Calculated properties

BaSrTiSnO$_{6}$ in I$\bar{4}$, No. 82 by DFT-r2SCAN (remark: doubtful: the cell and its end members may not have kept one structure) -> E$_{mix}$ (ref. Sr$_{2}$TiSnO$_{6}$ and Ba$_{2}$TiSnO$_{6}$, both I4/m) 9.905 meV per atom